Crystal	Space group	Functional	Result
Al1 Ca1 Cd1 K1 S4 (10-1) surface	Pc	r²SCAN	surface energy σ 0.42 J/m²
Cu1 Mn1 S2 (001) surface	I-42d	r²SCAN	surface energy σ 0.88 J/m²
Al1 N2 Y1	I-42d	r²SCAN	net magnetic moment μ 0.00 μB/atom
NaVO3	R3c	DD-RSH-CAM	calculated DD-RSH-CAM E_g(min. direct) − E_g(fundamental) 0.22 eV